First-principles data

| formula | system | method | remark | Hf 4f7/2 core ionization energy (relative to the vacuum level of the surface with no adsorbate, calibrated using one experimental peak) [eV] |
|---|---|---|---|---|
| hydroxylated monoclinic HfO2(-111) surface (2.3 terminal OH/nm², 2.3 bridging OH/nm²) | surface Hf atom (bonded to 6 O; 1.5 Å below the adsorbate-free surface's top heavy atom) beside the adsorbed product of the step O-H* + (O)2Hf(C5H5)(NMe2)* → (O)3Hf(C5H5)* + HNMe2 (earlier: HfCp(NMe2)3 binds at O-H and loses NMe2 as HNMe2, then the grafted group loses NMe2 as HNMe2 to another O-H), coverage 0.76 × 10¹⁴ cm⁻² | HSE06 ΔSCF on r²SCAN+rVV10 geometries | its lab check passed, but had no case like this; its calibration, in a metal, may not carry over; the product may have lower forms; less sure for a transition metal in a compound | 21.76 |
| low-cristobalite SiO2 (101) facet terminated by single silanols at 4.9/nm² | Hf atom (in H3HfO3; bonded to 3 O, and to 2 O of the surface) of the adsorbed product of the step O-HfCl(OH)2* + H2O → O-Hf(OH)3* + HCl (earlier: HfCl4 binds at O-H and loses Cl as HCl, then H2O replaces the grafted group's Cl with OH, releasing HCl (twice)), coverage 0.61 × 10¹⁴ cm⁻² | r²SCAN ΔSCF on r²SCAN+rVV10 geometries | its lab check passed, but had no case like this; its calibration, in a metal, may not carry over; the product may have lower forms; less sure for a transition metal in a compound | 22.87 |